DFT results

We ran r2SCAN+D3(BJ) on Cl3F (Cmc2_1) (at 6 gigapascals) and found that its atomic volume is 18 A^3/atom.
We ran HSE on CaIn2PbBr6 (R3) (-3% uniaxial strain along [0001]) and found that its calculated E_g (direct) is 3.731 eV.